Crystal  Symmetry  Theory  Lowest optical phonon frequency at Γ (imaginary shown as negative) [cm^-1]
Sr3AlPO3  P63/mmc  DFT-PBEsol  -142.5